DFT results

When NbW3S8 (Pmm2) (+3.6% biaxial strain in the (010) plane) is calculated with r2SCAN+D3(BJ), the volume is 19.4 Å³ per atom.
When PSe (P-3m1) is calculated with PBE+D3(BJ), the volume is 19.3 Å³ per atom.
When ZrPtS4 (C2/m) is calculated with PBE+D3(BJ), the calculated smallest direct gap is 0.708 eV.
We ran PET-OMat-S (machine-learned potential) on cubic perovskite YRh3B and found that its shear modulus (Hill average) is 93.54 GPa, its Young's modulus (Hill average) is 239.2 GPa, its elastic constant C11 is 337.4 GPa, its elastic constant C12 is 101.6 GPa, its elastic constant C44 is 80.08 GPa and its Poisson's ratio (Hill average) is 0.279.